{"compound": "methylated a-SiO2 representing SiOCH, with surface densities of 2.8 nm⁻² for Si-CH3 and 1.4 nm⁻² for OH", "system": "tetrakis(dimethylamido)molybdenum adsorbed, 1.45 nm² of surface per supercell", "method": "rev-vdW-DF2//r²SCAN+rVV10", "remark": "not checked against measurements; one patch of a glass that a learned potential made; the slab may have a lower form", "molecular E_ads, negative for exothermic adsorption [eV]": -0.85}